With ωB97M-V//r2SCAN+rVV10, we obtain for the etch step (*O)2SiF(OH) + HF(g) + H2O(g) → (*O)SiF2(OH) + *OH + H2O(g) (HF breaking the Si-O back bond, with H2O as the proton's relay) on a-SiO2 surface, OH coverage 4.1 nm⁻² (1.45 nm² cell, Si site starting with one 1.59 Å bond to F and 1.59, 1.61 and 1.63 Å bonds to O) (remark: r2SCAN+rVV10 missed its lab check on barriers; one patch of a glass that a learned potential made; one site of one small amorphous model; the reference surface relaxed to a lower form; the surface is metastable, as it has a lower form) a barrier height measured from the adsorbed state of 0.39 eV. Calculations on Sn on Hf's site next to Sn on Hf's site in monoclinic HfO2 (P21/c) (charge -1, spin 1/2, about C1 symmetry, nucleus: Hf with 7 O at 2.06 to 2.24 Å, 4.0 Å from the atom with the most spin) with DD-PBE0 on HSE06 geometries (remark: this charge is never the stable one) yield a Voronoi spin population of the atom of 0.008 electrons.